Computed values

1. InF3(01-12) slab, ligand transfer F* + SiBr4 → Br* + SiFBr3, which hands Br to a top In atom (originally bonded to 6 F), 1.17 nm² cell: r²SCAN+rVV10 (remark: not checked against measurements) relative energy of the most stable bound configuration found, referenced to the separated reactants -1.61 eV, ΔE_rxn from the most strongly bound state found to the separated products 0.57 eV
2. MgF2(110) slab, ligand transfer F* + SiHCl(CH3)2 → Cl* + SiHF(CH3)2, which hands Cl to a top Mg atom (originally bonded to 5 F), 1.58 nm² cell: RPBE//r²SCAN+rVV10 (remark: not checked against measurements) relative energy of the most stable bound configuration found, referenced to the separated reactants -0.18 eV